We ran ωB97M-V//ωB97X-D3(BJ) on gaseous TaFCl3 (name: trichlorofluorotantalum) and found that its contribution of tantalum 5d atomic orbitals to the molecular orbital that loses an electron on vertical ionization is 65 %, its contribution of chlorine 3p atomic orbitals to the molecular orbital that loses an electron on vertical ionization is 20 %, its contribution of tantalum 6s atomic orbitals to the molecular orbital that loses an electron on vertical ionization is 6 %, its fraction of the vertically ionized orbital outside the occupied free-atom shells is 6 % and its hole-orbital RMS radius (vertical ionisation) is 1.6 angstrom.

When gaseous TaO(NH2)2 (name: diamidooxotantalum) is calculated with ωB97M-V//ωB97X-D3(BJ), the contribution of tantalum 5d atomic orbitals to the molecular orbital that loses an electron on vertical ionization is 63 %, the contribution of tantalum 6s atomic orbitals to the molecular orbital that loses an electron on vertical ionization is 33 % and the hole-orbital RMS radius (vertical ionisation) is 1.5 angstrom.

We ran ωB97M-V//ωB97X-D3(BJ) on gaseous Ta(NtBu)H2 (name: (tert-butylimido)dihydridotantalum) and found that its contribution of tantalum 5d atomic orbitals to the molecular orbital that loses an electron on vertical ionization is 73 %, its contribution of tantalum 6s atomic orbitals to the molecular orbital that loses an electron on vertical ionization is 21 %, its fraction of the vertically ionized orbital outside the occupied free-atom shells is 5 % and its hole-orbital RMS radius (vertical ionisation) is 1.4 angstrom.

When gaseous TaCl(OH) (name: chloro(hydroxo)tantalum) is calculated with ωB97M-V//ωB97X-D3(BJ) (remark: a ground state's spin is unsure), the contribution of tantalum 5d atomic orbitals to the molecular orbital that loses an electron on vertical ionization is 97 % and the hole-orbital RMS radius (vertical ionisation) is 1.3 angstrom.

When gaseous TaBr4 (name: tantalum tetrabromide) is calculated with ωB97M-V//ωB97X-D3(BJ), the contribution of tantalum 5d atomic orbitals to the molecular orbital that loses an electron on vertical ionization is 65 %, the contribution of bromine 4p atomic orbitals to the molecular orbital that loses an electron on vertical ionization is 28 %, the fraction of the vertically ionized orbital outside the occupied free-atom shells is 5 % and the hole-orbital RMS radius (vertical ionisation) is 1.8 angstrom.

When gaseous TaMeCl2 (name: dichloro(methyl)tantalum) is calculated with ωB97M-V//ωB97X-D3(BJ) (remark: a ground state's spin is unsure), the contribution of tantalum 5d atomic orbitals to the molecular orbital that loses an electron on vertical ionization is 87 %, the contribution of chlorine 3p atomic orbitals to the molecular orbital that loses an electron on vertical ionization is 4 %, the contribution of hydrogen 1s atomic orbitals to the molecular orbital that loses an electron on vertical ionization is 4 % and the hole-orbital RMS radius (vertical ionisation) is 1.4 angstrom.

When gaseous TaCl3(NMe2) (name: trichloro(dimethylamido)tantalum) is calculated with ωB97M-V//ωB97X-D3(BJ), the contribution of tantalum 5d atomic orbitals to the molecular orbital that loses an electron on vertical ionization is 72 %, the contribution of chlorine 3p atomic orbitals to the molecular orbital that loses an electron on vertical ionization is 18 %, the fraction of the vertically ionized orbital outside the occupied free-atom shells is 5 % and the hole-orbital RMS radius (vertical ionisation) is 1.6 angstrom.

When gaseous TaOI2 (name: diiodooxotantalum) is calculated with ωB97M-V//ωB97X-D3(BJ), the contribution of tantalum 5d atomic orbitals to the molecular orbital that loses an electron on vertical ionization is 72 %, the contribution of tantalum 6s atomic orbitals to the molecular orbital that loses an electron on vertical ionization is 22 % and the hole-orbital RMS radius (vertical ionisation) is 1.4 angstrom.